With HSE06, we obtain for SnHfFeLiO$_{6}$ (R3) (remark: not the ground state) a ΔH$_{f}$ of -2.26 eV atom⁻¹.
Calculations on the lutetium indium oxide LuInO$_{3}$ (Cmc2$_{1}$) with MACE-MPA-0+D3(BJ) (machine-learned potential) (remark: doubtful) yield a ΔH$_{f}$ of -2.77 eV atom⁻¹.
With r2SCAN, we obtain for the hafnium zirconium oxide Hf$_{5}$ZrO$_{2}$ (C2) a ΔH$_{f}$ of -1.52 eV atom⁻¹.
With SOGGA, we obtain for the gold silver sulfide AuAg$_{2}$S$_{2}$ (I4/mmm) (remark: doubtful: it includes the strain energy of another functional's geometry) a ΔH$_{f}$ of 0.00 eV atom⁻¹.
Calculations on Ba$_{3}$As$_{2}$N (P$\bar{6}$2m) with PBEsol+D3 (remark: doubtful: it includes the strain energy of another functional's geometry) yield a ΔH$_{f}$ of -0.78 eV atom⁻¹.
With PBEsol, we obtain for intermetallic FeCo$_{3}$Pt$_{3}$ (R3m) a ΔH$_{f}$ of 0.00 eV atom⁻¹.
Calculations on TiMoCo3Al3 (P-4m2) with WC (remark: doubtful: it includes the strain energy of another functional's geometry) yield a ΔH$_{f}$ of -0.29 eV atom⁻¹.
Calculations on intermetallic Mn$_{5}$Pd (Amm2) with r2SCAN+rVV10 (remark: doubtful: it includes the strain energy of another functional's geometry) yield a ΔH$_{f}$ of 0.49 eV atom⁻¹.
With WC, we obtain for the calcium palladium oxide Ca$_{4}$PdO$_{6}$ (R$\bar{3}$c) (remark: doubtful: it includes the strain energy of another functional's geometry) a ΔH$_{f}$ of -2.38 eV atom⁻¹.
Calculations on Ge$_{3}$SeTe$_{2}$ (P3m1) with vdW-DF-C09 yield a ΔH$_{f}$ of -0.19 eV atom⁻¹.
With r2SCAN, we obtain for intermetallic Pt$_{2}$NiAg$_{3}$ (C2/m) a ΔH$_{f}$ of 0.04 eV atom⁻¹.
With PET-MAD-S 1.6+D3(BJ) (machine-learned potential), we obtain for the zinc tin chloride ZnSnCl$_{6}$ (P$\bar{3}$) a ΔH$_{f}$ of -1.21 eV atom⁻¹.
Calculations on Ge$_{3}$Bi$_{2}$Se$_{2}$Te$_{4}$ (R3m) with LDA (remark: doubtful: it includes the strain energy of another functional's geometry) yield a ΔH$_{f}$ of -0.15 eV atom⁻¹.
Calculations on the titanium bismuth oxide Ti$_{6}$Bi$_{2}$O (C2/m) with HSE06 yield a ΔH$_{f}$ of -0.64 eV atom⁻¹.
With SevenNet-l3i5 (machine-learned potential), we obtain for SrIrIn (Pnma) a ΔH$_{f}$ of -0.38 eV atom⁻¹.
Calculations on the hafnium niobium nitride Hf$_{2}$Nb$_{3}$N$_{4}$ (P$\bar{3}$m1) with PBEsol yield a ΔH$_{f}$ of -1.43 eV atom⁻¹.